compound & case & theory & remark & net unpaired electron count at an internuclear distance of 1.2 Å & net unpaired electron count at an internuclear distance of 1.8 Å \\
\hline
isolated neutral Se–Ru diatomic system & spin-polarized (unrestricted), lowest state found & scalar-relativistic MP2 & unlike r2SCAN's & 0.00 & 0.00 \\